Ru interface diffusion at the Cu(111) ∥ TaN(0001) CSL interface (WC-type TaN, Ta termination), periodic interface cell with 4:3 surface cells, 30° between the lattices, TaN strain -0.6% × -0.6% by PBEsol (remark: the same calculation in r2SCAN missed its lab check; an idealized interface; may depend on the cell's width) -> energy of the Ru–vacancy complex on Cu sites above the most stable Ru configuration there 0.68 eV